According to r²SCAN, MnFe3 intermetallic in #12 has a density of states within about 0.4 eV of the Fermi level of 0.944 states/eV per atom and a largest spin moment on one atom of 2.622 μB. According to r²SCAN, NiPdOSe in Cm has a density of states within about 0.4 eV of the Fermi level of 0.539 states/eV per atom. According to GGA-PBE, lambda-WFe2 (remark: doubtful) has a density of states within about 0.4 eV of the Fermi level of 1.128 states/eV per atom, a spin polarisation near the Fermi level of 8.05 % and a largest spin moment on one atom of 1.144 μB. At the GGA-PBEsol level, Fe2CoNi in P4/mmm (+3% shear strain between [001] and [100]) shows a density of states within about 0.4 eV of the Fermi level of 1.077 states/eV per atom, a spin polarisation near the Fermi level of -68.41 %, a largest spin moment on one atom of 2.720 μB, an energy relative to the unstrained cell of 3.542 meV/atom and a shear stress of 3.462 GPa. According to GGA-PBE, Pt5Pd2NiSi8 (platinum palladium nickel silicide) in #6 has a density of states within about 0.4 eV of the Fermi level of 0.281 states/eV per atom. According to GGA-PBEsol, ScBP2 in #38 (at 4 GPa) has a density of states within about 0.4 eV of the Fermi level of 0.223 states/eV per atom. At the WC level, TaVN2 (tantalum vanadium nitride) in #156 (uniaxial strain ε = -3% along [0001]) shows a density of states within about 0.4 eV of the Fermi level of 0.540 states/eV per atom. At the r²SCAN level, delta3-MoN (sheared by +2.25% between the [0001] and [1-100] axes) shows a density of states within about 0.4 eV of the Fermi level of 0.378 states/eV per atom.